Crystal & Symmetry & Functional & E_form [eV atom⁻¹] \\
\hline
TaRuGe & P-6m2 & RPA@r2SCAN & -0.37 \\